- yttrium interstitial in amorphous Pd₈₀Si₂₀, initially placed in the largest voids and relaxed, averaged over sites: r2SCAN (remark: a learned potential made the glass) Bader charge of Y at its equilibrium site 1.77 e, atoms-in-molecules (AIM) volume of Y at its stable site 13.6 Å^3, on-site magnetic moment of yttrium in its relaxed configuration 0 Bohr magnetons, shortest interatomic distance from Y after relaxation 2.73 angstrom
- monoclinic hafnium(IV) oxide, titanium-yttrium pair (Ti_Hf–Y_Hf), charge -1, atom: Y with 7 O at 2.16 to 2.35 Å, part of the defect: r2SCAN Y Bader charge q (ground state) 2.23 e
- cubic yttrium sesquioxide, calcium-vacancy pair (Ca_Y–V_O), charge -1, on the Y site with 6 O at 2.28 Å, atom: Y with 5 O at 2.22 to 2.37 Å, 2.3 Å from the defect: r2SCAN (remark: leaves out electrons in basins with no nucleus) Y Bader charge q (ground state) 1.79 e, Bader charge difference Δq of Y (defective minus pristine crystal) -0.41 e